Task: estimate the r²SCAN+rVV10 with HSE06 band edges result for a hexagonal BN(0001)/tetragonal NaMgAs(001) stack.
Answer: VBO (BN relative to NaMgAs) -3.70 eV and CBO (BN relative to NaMgAs) 0.06 eV

Task: estimate the DFT-r2SCAN result for a film of V3B2 on Si(110).
Answer: specific interfacial energy 1.18 J/m²

Task: estimate the r²SCAN with HSE06 band edges result for crystalline HfV on amorphous HfSiO4 with 2 O/nm² between them (remark: a learned potential made the glass; doubtful).
Answer: φBp 4.726 eV

Task: estimate the r²SCAN with HSE06 band edges result for a Pt3La/a-HfO2 gate stack (remark: a learned potential made the glass; doubtful).
Answer: φBp 3.789 eV

Q: What does DFT-r2SCAN give for a Sn3Al/a-ZrO2 gate stack (remark: a learned potential made the glass)?
A: The work function of the metal surface exposed by separating the interface is 4.163 eV and the W_sep (unrelaxed) is 1.166 J/m².

Task: estimate the r²SCAN with HSE06 band edges result for a film of VH2 on GaN(10-10) (remark: this method failed its lab check).
Answer: φBn 0.85 eV and φBp 2.30 eV

Q: What does r²SCAN+rVV10 give for tetragonal MgF2(110) on a tetragonal CdSiAs2(101) substrate?
A: The interfacial work of separation is 0.38 J/m², the minimum atom–atom distance between film and substrate is 2.38 angstrom and the interface dipole is 0.03 eV.

Task: estimate the DFT-r2SCAN result for a film of V2H on AlN(0001).
Answer: specific interfacial energy 2.24 J/m²